Computed values

BaLi2SiTe4 in I-42m, #121 / the study of doping limits (r2SCAN, against HSE06's band edges) / n-type Fermi-level limit below E_C 0.167 eV / E_pin(p-type) − E_VBM -0.24 eV
kesterite AgCuSe4SnZn / the study of doping limits (r2SCAN, against HSE06's band edges) / n-type Fermi-level limit below E_C 0.01 eV / E_pin(p-type) − E_VBM 0.26 eV / larger of the n-type and p-type doping limits 0.26 eV
Bi4CdTe7 in P-3m1 / the study of doping limits (r2SCAN+rVV10, against HSE06's band edges) / n-type Fermi-level limit below E_C 0.22 eV / E_pin(p-type) − E_VBM 0.36 eV
BiS6Sc3 in P21/m, #11 / the study of doping limits (r2SCAN+rVV10, against HSE06's band edges) / n-type Fermi-level limit below E_C 0.77 eV / E_pin(p-type) − E_VBM 0.33 eV
Ba2O5W in Pnma, #62 / the study of doping limits (r2SCAN, against HSE06's band edges) / n-type Fermi-level limit below E_C -0.17 eV / E_pin(p-type) − E_VBM 1.52 eV
AlGaSb2 in R3m, #160 / the study of doping limits (r2SCAN+rVV10, against HSE06's band edges) / n-type Fermi-level limit below E_C -0.27 eV / E_pin(p-type) − E_VBM -0.70 eV / doping limit (lesser of n-type and p-type) -0.70 eV
Ge2N3Na in Cmc21, #36 / the study of doping limits (r2SCAN, against HSE06's band edges) / n-type Fermi-level limit below E_C -0.29 eV / E_pin(p-type) − E_VBM 0.92 eV / doping limit (lesser of n-type and p-type) -0.29 eV
chalcopyrite P2SnZn in I-42d, #122 / the study of doping limits (r2SCAN, against HSE06's band edges) / n-type Fermi-level limit below E_C 0.19 eV / E_pin(p-type) − E_VBM 0.00 eV
Cu2CdSnTe3Se in Cm / the study of doping limits (r2SCAN+rVV10, against HSE06's band edges) / n-type Fermi-level limit below E_C 0.19 eV / E_pin(p-type) − E_VBM -0.05 eV
SSb2Se4Sn2 in P-3m1, #164 / the study of doping limits (r2SCAN+rVV10, against HSE06's band edges) / n-type Fermi-level limit below E_C 0.312 eV / E_pin(p-type) − E_VBM -0.05 eV
As3SbSn2Zn2 in C2, #5 / the study of doping limits (r2SCAN+rVV10, against HSE06's band edges) / n-type Fermi-level limit below E_C -0.17 eV / E_pin(p-type) − E_VBM -0.35 eV / doping limit (lesser of n-type and p-type) -0.35 eV
Bi2SnTe4 in R-3m, #166 / the study of doping limits (r2SCAN+rVV10, against HSE06's band edges) / n-type Fermi-level limit below E_C 0.29 eV / E_pin(p-type) − E_VBM 0.03 eV
HgMg2Se4Zn in I-42m, #121 / the study of doping limits (r2SCAN, against HSE06's band edges) / n-type Fermi-level limit below E_C -0.15 eV / E_pin(p-type) − E_VBM 0.22 eV
stannite CuInSe4Zn2 / the study of doping limits (r2SCAN, against HSE06's band edges) / n-type Fermi-level limit below E_C 0.17 eV / E_pin(p-type) − E_VBM 0.30 eV / larger of the n-type and p-type doping limits 0.30 eV
PbSeSnTe in R3m, #160 / the study of doping limits (r2SCAN+rVV10, against HSE06's band edges) / n-type Fermi-level limit below E_C 0.15 eV / E_pin(p-type) − E_VBM -0.58 eV / larger of the n-type and p-type doping limits 0.15 eV
BaCuFTe in P4/nmm, #129 / the study of doping limits (r2SCAN, against HSE06's band edges) / n-type Fermi-level limit below E_C 1.42 eV / E_pin(p-type) − E_VBM -0.77 eV / doping limit (lesser of n-type and p-type) -0.77 eV
AgAlTe2 in I-42d / the study of doping limits (r2SCAN, against HSE06's band edges) / n-type Fermi-level limit below E_C 0.92 eV / E_pin(p-type) − E_VBM -0.21 eV / larger of the n-type and p-type doping limits 0.92 eV
kesterite Ag2GeS4Zn / the study of doping limits (r2SCAN, against HSE06's band edges) / n-type Fermi-level limit below E_C 0.55 eV / E_pin(p-type) − E_VBM 0.22 eV / larger of the n-type and p-type doping limits 0.55 eV
CuGaMg2Te4 in I-42m, #121 / the study of doping limits (r2SCAN, against HSE06's band edges) / n-type Fermi-level limit below E_C 0.624 eV / E_pin(p-type) − E_VBM 0.47 eV
AgCaO4P in Cmcm, #63 / the study of doping limits (r2SCAN, against HSE06's band edges) / n-type Fermi-level limit below E_C 2.18 eV / E_pin(p-type) − E_VBM 0.55 eV
Bi2S2Se in Pnma, #62 / the study of doping limits (r2SCAN, against HSE06's band edges) / n-type Fermi-level limit below E_C 0.07 eV
Bi14Te13S8 in R3 / the study of doping limits (r2SCAN+rVV10, against HSE06's band edges) / n-type Fermi-level limit below E_C -0.28 eV
HgCd3Se4 in P-43m / the study of doping limits (r2SCAN+rVV10, against HSE06's band edges) / n-type Fermi-level limit below E_C -0.57 eV / E_pin(p-type) − E_VBM -0.10 eV / doping limit (lesser of n-type and p-type) -0.57 eV
BaCu2O2 in I41/amd, #141 / the study of doping limits (r2SCAN, against HSE06's band edges) / n-type Fermi-level limit below E_C 0.95 eV
CuGaTe4Zn2 in I-42m, #121 / the study of doping limits (r2SCAN, against HSE06's band edges) / n-type Fermi-level limit below E_C 0.82 eV / E_pin(p-type) − E_VBM 0.08 eV / doping limit (lesser of n-type and p-type) 0.08 eV
HgO4S in Pmn21, #31 / the study of doping limits (r2SCAN, against HSE06's band edges) / n-type Fermi-level limit below E_C 0.39 eV / E_pin(p-type) − E_VBM 0.71 eV / doping limit (lesser of n-type and p-type) 0.39 eV
inverse spinel O4SnZn2 in Imma, #74 / the study of doping limits (r2SCAN, against HSE06's band edges) / n-type Fermi-level limit below E_C -0.63 eV / E_pin(p-type) − E_VBM 1.30 eV / doping limit (lesser of n-type and p-type) -0.63 eV
In2O13Te5 in P-1, #2 / the study of doping limits (r2SCAN+rVV10, against HSE06's band edges) / n-type Fermi-level limit below E_C 1.47 eV / E_pin(p-type) − E_VBM 1.46 eV
CsSe2Y in R-3m, #166 / the study of doping limits (r2SCAN+rVV10, against HSE06's band edges) / n-type Fermi-level limit below E_C -1.072 eV / E_pin(p-type) − E_VBM -0.50 eV
Mg3HgS4 in P-43m / the study of doping limits (r2SCAN+rVV10, against HSE06's band edges) / n-type Fermi-level limit below E_C 0.05 eV / E_pin(p-type) − E_VBM 0.49 eV
AlAsGa2Te3 in Cm, #8 / the study of doping limits (r2SCAN, against HSE06's band edges) / n-type Fermi-level limit below E_C 0.13 eV
NaHo9Si6O26 in P3 / the study of doping limits (r2SCAN, against HSE06's band edges) / n-type Fermi-level limit below E_C 2.21 eV / E_pin(p-type) − E_VBM 2.03 eV